Simulation summary

Q: What does ωB97M-V//ωB97X-D3(BJ) give for gaseous As(SiH3) (name: (silyl)arsenic)?
A: The As 4p AO contribution to the excess-electron MO (optimized anion) is 89 %, the H 1s AO contribution to the excess-electron MO (optimized anion) is 6 % and the root-mean-square orbital radius r_rms of the excess electron (relaxed anion) is 1.8 angstrom.